{"compound": "gaseous MoH(CO)5⁻", "system": "singlet, anion of: pentacarbonylhydridomolybdenum", "method": "ωB97X-D3(BJ)", "distance between Mo and H [Å]": 1.816, "shortest distance from the central molybdenum atom to a ligand carbon atom [Å]": 1.991, "longest Mo(center)–C(ligand) distance [Å]": 2.030, "smallest ∠(C–Mo–C) [deg]": 90, "θ_max(C–Mo–C) [deg]": 171, "C-Mo-H bond angle (min.) [deg]": 85}
{"compound": "non-crystalline InGaZnO4 formed by cooling at 270 kelvin per picosecond", "system": "O atom (bonded to 1 In and 2 Ga; 3.78 Å from the defect) at an O vacancy (charge 0; the missing O was bonded to 1 In and 2 Zn; nearest metals Zn at 1.4 Å, In at 1.7 Å, Zn at 1.8 Å, In at 3.2 Å and Zn at 3.5 Å)", "method": "r2SCAN", "remark": "not checked against measurements; a learned potential made the glass; the structure isn't a minimum in HSE06; with the core hole its sign may differ", "O 1s binding energy shift in the initial-state approximation, relative to the O mean in the pristine film [eV]": -0.14, "O 1s binding energy shift without final-state effects, relative to the same atom in the absence of the defect [eV]": 0.02}
{"compound": "amorphous mixed oxide of indium, gallium and zinc in the atomic proportions 4:1:1", "system": "O atom (bonded to 3 In and 1 Zn at 1.94 to 2.27 Å), defect-free, quenched sample 4", "method": "HSE06 on r2SCAN geometries", "remark": "such values missed their lab check; a learned potential made the glass", "¹⁷O quadrupole coupling constant (C_Q) [MHz]": 2.30}
{"compound": "two Os2Al3-type Ru2Al3(110) electrodes joined by 8 F atoms per nm²", "system": "listed from the bottom up, close-packed rows parallel", "method": "r2SCAN", "remark": "an idealized interface; a lower structure may exist", "net areal charge of the F from Bader (QTAIM) partitioning [e/nm²]": -7.8}
{"compound": "a-SiO2 with 4.1 OH/nm²", "system": "etch step (*O)3Si(OH) + HF(g) + HF(g) → (*O)2SiF(OH) + *OH + HF(g) (HF breaking the Si-O back bond, with a second HF as the proton's relay), at a site where one Si atom starts bonded to O at 1.60, O at 1.63, O at 1.64, O at 1.64 Å, 1.45 nm² cell", "method": "r2SCAN+rVV10", "remark": "this method missed its lab check on barriers; one patch of a glass that a learned potential made; one site of one small amorphous model; the surface is metastable, as it has a lower form", "energy barrier from the adsorbed state [eV]": 1.01, "energy of the TS referenced to the separated reactants [eV]": -0.06, "reverse reaction barrier with the products still adsorbed [eV]": 1.28}
{"compound": "gas-phase reaction Mn(EtCp)2 → Mn(EtCp) + EtCp", "method": "ωB97M-V//PBE0-D3(BJ)", "remark": "not checked against measurements; the functionals disagree widely; a ground state's spin is unsure", "enthalpy of bond dissociation at 298 K [kJ mol⁻¹]": 305.5, "reaction Gibbs energy, Δ_rG, at T = 298 K and p = 1 bar [kJ mol⁻¹]": 234, "reaction Gibbs energy, Δ_rG, at T = 500 K and p = 1 bar [kJ mol⁻¹]": 184, "reaction Gibbs energy, Δ_rG, at T = 700 K and p = 1 bar [kJ mol⁻¹]": 136}
{"compound": "amorphous SiO2 with one OH group per six Si atoms (Si36O75H6 model)", "system": "one CH4 molecule, at one cell's bottleneck, centred 0.54 Å from the nearest atom of the undisturbed glass, closest contact H to O 2.27 Å", "method": "r2SCAN+rVV10", "remark": "the glass is a bond-switching model", "diffusion jump length λ [Å]": 2.8, "largest net host-atom displacement for the hop across the barrier [Å]": 0.4, "single-jump E_a from the less stable side (coarser settings) [eV]": 0.03, "migration energy E_m for that individual jump from its deeper side, computed with coarser settings [eV]": 0.42}
{"compound": "ClF3 on NH-terminated TiN(111), with 1 ML NH in the next-layer N sites", "system": "coverage 1.08 per nm², reacted: split into F2Cl (on Ti) and F (on Ti), 1 Cl-F bond opened", "method": "rev-vdW-DF2", "remark": "an idealized termination", "length of the shortest adsorbate-to-surface F-Ti bond [Å]": 1.82}
{"compound": "an isolated pair of neutral Xe and W atoms", "system": "lowest electronic state found, head-on collision, by centre-of-mass energy", "method": "scalar-relativistic MP2", "remark": "not checked against measurements; lacks spin-orbit coupling, which matters here", "r_min(E = 1 eV) [Å]": 2.455, "r_min(E = 10 eV) [Å]": 1.869, "r_min(E = 30 eV) [Å]": 1.594, "r_min(E = 100 eV) [Å]": 1.286}
{"compound": "(2×1)-reconstructed Si(100) carrying one F on every dimer atom", "system": "etch step (*Ge)(*Si)(*SiF)SiF → the surface without it + SiF2(g) (SiF2 leaving, with its neighbour's F; Ge in place of one of the site's Si neighbours), 1.18 nm² cell", "method": "r2SCAN+rVV10", "remark": "this method missed its lab check on barriers; a spin crossing wasn't calculated; for the first to leave a perfect terrace; the products lie above the transition state; the saddle covers only part of the step", "activation energy [eV]": 4.06, "E_a,overall (largest rise from any state to a later one, incl. desorption) [eV]": 4.75}
{"compound": "a single Cu adatom on Co(0001) with Ta in a quarter of its top layer", "method": "RPBE", "remark": "the added element's arrangement is assumed", "distance to the closest Co atom at the energetically most favorable site [Å]": 2.43, "adatom z coordinate at its ground-state site, with the clean surface's topmost atom at z = 0 [Å]": 1.75, "q_Bader at the most stable adsorption site [e]": -0.04, "adatom local spin magnetic moment, magnitude, by Hirshfeld analysis at the energetically most favourable site [μ_B]": 0.05}
{"compound": "one Pb atom on free-standing graphene with a divacancy whose 4 rim atoms each carry one H", "system": "where it lands", "method": "r2SCAN+rVV10", "Bader charge of Pb [e]": 0.68, "Hirshfeld magnetic moment of Pb [μ_B]": 0.00, "M_tot [μ_B]": 0, "distance of closest approach between Pb and C atoms [Å]": 2.51}
{"compound": "wurtzite ZnO", "space_group": "P63mc, no. 186", "system": "Y_Zn center, with the pure elements as reservoirs", "method": "rev-vdW-DF2 with HSE06 band edges", "remark": "not checked against measurements", "formation energy for E_F in the middle of the band gap [eV]": -4.79, "energetically most favorable charge state, Fermi level halfway between VBM and CBM [e]": 1}
{"compound": "Sc(acac)2 adsorbed on Sc/Si-terminated ScSi(010) (axes c < a < b)", "system": "acac: acetylacetonate", "method": "rev-vdW-DF2", "remark": "this method missed its lab check; the program warned about an electronic state", "formation energy relative to Sc(s), CH4(g), H2O(g) and H2(g) [eV]": 1.64}
{"compound": "elementary step CHC(C)O* + * → CCO* + CH* on Mo(110)", "method": "RPBE//rev-vdW-DF2", "energy barrier for the surface reaction from the adsorbed initial state [eV]": 0.49}
{"compound": "two-atom system of uncharged Si and Ca in free space", "system": "lowest electronic state found", "method": "scalar-relativistic r2SCAN", "gap from the lowest to the next electron configuration found with the atoms 0.15 Å apart [eV]": 0.50, "gap from the lowest to the next electron configuration found with the atoms 0.2 Å apart [eV]": 0.65, "gap from the lowest to the next electron configuration found with the atoms 0.25 Å apart [eV]": 0.48, "gap from the lowest to the next electron configuration found with the atoms 0.3 Å apart [eV]": 0.07, "gap from the lowest to the next electron configuration found with the atoms 0.7 Å apart [eV]": 0.57, "gap from the lowest to the next electron configuration found with the atoms 0.8 Å apart [eV]": 0.75}
{"compound": "acetic acid adsorbed on hydroxylated bixbyite In2O3(111), with 3.4 bridging OH per nm²", "system": "coverage 0.56 per nm², reacted: split into C2H3O2 (on In) and H (on O), 1 O-H bond opened", "method": "rev-vdW-DF2//r2SCAN+rVV10", "remark": "not checked against measurements; other products may be lower", "reactive chemisorption energy, gas-phase reference (negative = exothermic) [eV]": -1.52}
{"compound": "wurtzite AlN with Zn on 8.33% of the cation sites and Zr on 8.33% of the cation sites", "system": "(0001) film at -2% biaxial strain, one quasi-random Al40Zn4Zr4N48 cell", "method": "LDA", "remark": "not checked against measurements", "v_L along c at constant D [km s⁻¹]": 9.89}
{"compound": "amorphous mixed oxide of indium, gallium and zinc in the atomic proportions 2:1:3", "system": "O atom (neighbours Zn at 1.89 Å (which has 5 O), Ga at 1.92 Å (4 O), Zn at 1.97 Å (4 O), In at 2.45 Å (6 O); 3.93 Å from the defect) at an O vacancy (charge +2; the missing O was bonded to 2 In, 1 Ga and 1 Zn; nearest metals In at 2.2 Å, Ga at 2.3 Å, In at 2.3 Å, Zn at 2.9 Å and Zn at 3.4 Å)", "method": "r2SCAN", "remark": "not checked against measurements; a learned potential made the glass; includes a lasting rearrangement of the glass; without the cell's charged background, about 0.2 eV higher per unit of positive charge; with the core hole its sign may differ", "O 1s binding energy shift in the initial-state approximation, relative to the O mean in the pristine film [eV]": 0.14, "O 1s binding energy shift without final-state effects, relative to the same atom in the absence of the defect [eV]": 0.41}
{"compound": "hydrogenated amorphous silicon carbide (SiC:H) with 42% H (modelled as Si40C44H60)", "system": "reaction Si-C + HF → Si-F + H-C of one molecule with one Si-C bond, at one 1.95 Å bond picked as typical, with the attacked Si bonded to 1 H and 3 C, and the leaving C to 4 Si at angles of 108°, 109° and 110° to the bond", "method": "r2SCAN+rVV10", "remark": "this method missed its lab check on reaction energies; the glass is a bond-switching model", "free energy change of the reaction at 25 °C with every gaseous species at 1 bar [eV]": -0.27, "free energy change of the reaction at 400 °C with every gaseous species at 1 bar [eV]": 0.33, "free energy change of the reaction at 900 °C with every gaseous species at 1 bar [eV]": 1.11}
{"compound": "aqueous cleavage of the B-O bond of [B(OH)3-OSiH3]⁻ (a cluster model of borosilicate glass) by water", "system": "3 further explicit waters, in pure water, dissociative path", "method": "ωB97M-V/SMD//B3LYP-D4", "remark": "this method missed its lab check", "ΔE_elec of the reactant complex vs. separated reactants [kJ mol⁻¹]": -47.7, "electronic energy of the first transition state relative to the separated reactants (B-O breaks) [kJ/mol]": -6.2, "electronic energy of the intermediate relative to the separated reactants (with the bond broken and nothing in its place) [kJ/mol]": -37.0, "TS2 electronic energy referenced to the free reactants (B-O bond-forming step) [kJ mol⁻¹]": -5.5, "electronic energy of the post-reaction complex with respect to the separated reactants [kJ mol⁻¹]": -30.1}
{"compound": "wurtzite-type CoO(0001) surface with a bridging OH coverage of 5.7 nm⁻² (model of the native oxide of Co)", "system": "MoCl5 adsorbed on a full inhibitor layer of acetylacetone (enol) (bound by Hacac + OH* → C5H7O2* + H2O; 2.8 per nm²), less one molecule per cell,, 1.40 nm² cell, gas at 10 Pa", "method": "transition-state theory on HSE06-D3(BJ)//r2SCAN+rVV10", "remark": "not checked against measurements; a surface atom is drawn up, over an unknown barrier; its electronic state is in doubt; with estimated vibrations", "log10 of the equilibrium fractional coverage by the intact molecule at 400 °C, ignoring reactions": 0.0}
{"compound": "AlHBr2 adsorbed on Al-terminated Al3Ta(110)", "method": "detailed balance with unit sticking on optB88-vdW//rev-vdW-DF2", "remark": "the same calculation in rev-vdW-DF2 missed its lab check on binding energies", "log10 k_des (s⁻¹) at 200 °C": -6.3, "log10 k_des (s⁻¹) at 300 °C": -2.3, "log10 k_des (s⁻¹) at 400 °C": 0.6}
{"compound": "amorphous mixed oxide of indium, gallium and zinc in the atomic proportions 10:1:1", "system": "interstitial H (charge 0; as H on metal; nearest metals Zn at 1.7 Å, In at 2.2 Å, In at 2.8 Å, In at 3.0 Å and Ga at 3.2 Å)", "method": "LAK on r2SCAN geometries", "remark": "not checked against measurements; a learned potential made the glass; the structure isn't a minimum in HSE06; this form is never the stable one in HSE06", "rms width of the whole ESR spectrum from In, Ga and H hyperfine coupling [mT]": 20.3, "rms EPR linewidth ΔB_rms (whole pattern, In, Ga and H hyperfine structure, top-contributing nucleus left out) [mT]": 14.8, "normalized participation ratio of the spin density (~180-atom cell)": 0.039}